Calculated properties

crystal, space group, system, theory, remark, binding energy of interstitial chlorine to the vacancy excluding ZPE (positive for attraction) [eV], interstitial Cl–vacancy binding energy including zero-point energy (positive = attractive) [eV]
TaB₂ (tantalum diboride), P6/mmm, "V_Ta–Cl complex, Cl adjacent to 10 B and 2 Ta", r²SCAN, "not checked against measurements; the real crystal is probably full of vacancies, unlike this ideal one; the small cell strains the interstitial, raising its energy", 4.35, 4.38
Mo₂C (molybdenum hemicarbide), Pbcn, "V_C–Cl complex, Cl adjacent to 6 Mo", r²SCAN, "not checked against measurements; the lowest interstitial has a host atom off its site, which may take a high barrier to reach; in the undisturbed crystal it would dissolve less, bind to vacancies more strongly and perhaps move faster", 1.46, 1.46